At the r2SCAN+rVV10 level, Ge5Te6 in R-3m shows a lattice strain on going from bulk to free-standing monolayer of -0.3 %, an interlayer d-spacing of the bulk of 20.70 Å and a shortest interlayer contact distance d_min of 3.91 Å.
According to r2SCAN+rVV10, rhombohedral InGe6Te8 in R-3 has a lattice strain on going from bulk to free-standing monolayer of -1.2 %, an interlayer d-spacing of the bulk of 5.56 Å and a shortest interlayer contact distance d_min of 3.74 Å.
According to r2SCAN+rVV10, trigonal Mg2Ga2SeS4 in P-3m1 has a lattice strain on going from bulk to free-standing monolayer of 0.0 %, an interlayer d-spacing of the bulk of 15.34 Å and a shortest interlayer contact distance d_min of 3.82 Å.
At the r2SCAN+rVV10 level, Ba2N in P-3m1 shows a lattice strain on going from bulk to free-standing monolayer of -1.1 %, an interlayer d-spacing of the bulk of 7.59 Å and a shortest interlayer contact distance d_min of 5.14 Å.
At the r2SCAN+rVV10 level, rhombohedral intermetallic Ba8CuAu3 in R-3m shows a lattice strain on going from bulk to free-standing monolayer of 1.0 %, an interlayer d-spacing of the bulk of 7.46 Å and a shortest interlayer contact distance d_min of 4.74 Å.
According to r2SCAN+rVV10, monoclinic tantalum rhodium selenide Ta2RhSe6 in C2/m has a lattice strain on going from bulk to free-standing monolayer of 0.0 %, an interlayer d-spacing of the bulk of 6.36 Å and a shortest interlayer contact distance d_min of 3.67 Å.
According to r2SCAN+rVV10, trigonal LaGeI in P-3m1 has a lattice strain on going from bulk to free-standing monolayer of 0.0 %, an interlayer d-spacing of the bulk of 11.65 Å and a shortest interlayer contact distance d_min of 4.21 Å.
According to r2SCAN+rVV10, tetragonal copper bromide CuBr in P4/nmm has a lattice strain on going from bulk to free-standing monolayer of -0.8 %, an interlayer d-spacing of the bulk of 5.84 Å and a shortest interlayer contact distance d_min of 3.78 Å.
At the r2SCAN+rVV10 level, rhombohedral intermetallic Ba2AgZn in R3m shows a lattice strain on going from bulk to free-standing monolayer of 0.4 %, an interlayer d-spacing of the bulk of 8.36 Å and a shortest interlayer contact distance d_min of 4.89 Å.
At the r2SCAN+rVV10 level, rhombohedral PdGe2Te4 in R-3m shows a lattice strain on going from bulk to free-standing monolayer of 0.0 %, an interlayer d-spacing of the bulk of 13.18 Å and a shortest interlayer contact distance d_min of 4.04 Å.
At the r2SCAN+rVV10 level, rhombohedral intermetallic SrCaRhGa in R3m shows a lattice strain on going from bulk to free-standing monolayer of 1.4 %, an interlayer d-spacing of the bulk of 7.71 Å and a shortest interlayer contact distance d_min of 4.43 Å.
At the r2SCAN+rVV10 level, triclinic tantalum molybdenum sulfide TaMo4S10 in P1 shows a lattice strain on going from bulk to free-standing monolayer of 0.0 %, an interlayer d-spacing of the bulk of 6.05 Å and a shortest interlayer contact distance d_min of 3.48 Å.
At the r2SCAN+rVV10 level, trigonal InGaSeS in P-3m1 shows a lattice strain on going from bulk to free-standing monolayer of -0.2 %, an interlayer d-spacing of the bulk of 8.13 Å and a shortest interlayer contact distance d_min of 3.77 Å.
At the r2SCAN+rVV10 level, trigonal NiTeSe in P3m1 shows a lattice strain on going from bulk to free-standing monolayer of -2.6 %, an interlayer d-spacing of the bulk of 5.09 Å and a shortest interlayer contact distance d_min of 3.34 Å.
At the r2SCAN+rVV10 level, trigonal Ta2CSe2 in P-3m1 shows a lattice strain on going from bulk to free-standing monolayer of 0.0 %, an interlayer d-spacing of the bulk of 9.05 Å and a shortest interlayer contact distance d_min of 3.74 Å.
According to r2SCAN+rVV10, Ti2SiAsTe2 in P-4m2 has a lattice strain on going from bulk to free-standing monolayer of -0.2 %, an interlayer d-spacing of the bulk of 9.75 Å and a shortest interlayer contact distance d_min of 4.09 Å.